Computed values

## orthorhombic SnSiO4 in Cmmm, no. 65
mBJ results
calculated smallest direct gap: 3.601 eV